DFT results

Stillinger-Weber (force field) gives Zn₃SSeTe [P3m1] a stiffness matrix element C44 of 29.72 GPa, a Poisson's ratio (Voigt–Reuss–Hill average) of 0.323, a longitudinal sound velocity vl (polycrystalline) of 5.272 km/s, a transverse sound velocity vt of the polycrystalline aggregate of 2.694 km/s and a Debye temperature from elastic constants of 311.9 K.
PET-OMat-S (machine-learned potential) predicts that CaHfAg₂Sn₄ [P4/mmm] has a stiffness matrix element C44 of 17.71 GPa.
PET-OMAD-S (machine-learned potential) predicts that Li2TaNbO6 [R-3] has a stiffness matrix element C44 of 100.9 GPa, a Poisson's ratio (Voigt–Reuss–Hill average) of 0.236, a longitudinal sound velocity vl (polycrystalline) of 6.560 km/s, a transverse sound velocity vt of the polycrystalline aggregate of 3.856 km/s and a Debye temperature from elastic constants of 579.9 K.
MACE-MPA-0 (machine-learned potential) predicts that InAlPBi [R3m] has a stiffness matrix element C44 of 16.67 GPa.
PET-OMAD-S (machine-learned potential) gives HgTl₂Te₄ [I4̄] a stiffness matrix element C44 of 17.38 GPa, a Poisson's ratio (Voigt–Reuss–Hill average) of 0.282, a longitudinal sound velocity vl (polycrystalline) of 2.332 km/s, a transverse sound velocity vt of the polycrystalline aggregate of 1.286 km/s and a Debye temperature from elastic constants of 130.6 K.
PET-OMat-S (machine-learned potential) predicts that SrAlSn [P-6m2] has a stiffness matrix element C44 of 21.75 GPa, a Poisson's ratio (Voigt–Reuss–Hill average) of 0.235, a longitudinal sound velocity vl (polycrystalline) of 4.247 km/s, a transverse sound velocity vt of the polycrystalline aggregate of 2.500 km/s and a Debye temperature from elastic constants of 265.9 K.
PET-OMAD-S (machine-learned potential) gives ZrNbC2 [P4/mmm] a stiffness matrix element C44 of 123.1 GPa, a Poisson's ratio (Voigt–Reuss–Hill average) of 0.242, a longitudinal sound velocity vl (polycrystalline) of 7.867 km/s, a transverse sound velocity vt of the polycrystalline aggregate of 4.588 km/s and a Debye temperature from elastic constants of 665.7 K.
MACE-MPA-0+D3(BJ) (machine-learned potential) gives Lu₂GaScO₆ [P6̄m2] a stiffness matrix element C44 of 98.24 GPa, a Poisson's ratio (Voigt–Reuss–Hill average) of 0.304, a longitudinal sound velocity vl (polycrystalline) of 5.960 km/s, a transverse sound velocity vt of the polycrystalline aggregate of 3.165 km/s and a Debye temperature from elastic constants of 454.4 K.
MACE-MPA-0 (machine-learned potential) predicts that Cs₂Cd₃N₂Se [P6/mmm] has a stiffness matrix element C44 of 1.94 GPa.
SevenNet-l3i5 (machine-learned potential) predicts that Sn2Ge3Si3 [P3m1] has a stiffness matrix element C44 of 22.14 GPa, a Poisson's ratio (Voigt–Reuss–Hill average) of 0.311, a Vickers hardness HV from an empirical formula of 3.787 GPa, a longitudinal sound velocity vl (polycrystalline) of 4.529 km/s, a transverse sound velocity vt of the polycrystalline aggregate of 2.370 km/s and a Debye temperature from elastic constants of 269.6 K.
PET-OMAD-S (machine-learned potential) predicts that InAl₂ [I4/mmm] has a stiffness matrix element C44 of 6.84 GPa, a Poisson's ratio (Voigt–Reuss–Hill average) of 0.410, a longitudinal sound velocity vl (polycrystalline) of 3.846 km/s, a transverse sound velocity vt of the polycrystalline aggregate of 1.501 km/s and a Debye temperature from elastic constants of 188.7 K.
PET-OMat-S (machine-learned potential) predicts that Fe₆PtMn [P4/mmm] has a stiffness matrix element C44 of 105.6 GPa, a Poisson's ratio (Voigt–Reuss–Hill average) of 0.309, a longitudinal sound velocity vl (polycrystalline) of 4.958 km/s, a transverse sound velocity vt of the polycrystalline aggregate of 2.607 km/s and a Debye temperature from elastic constants of 378.5 K.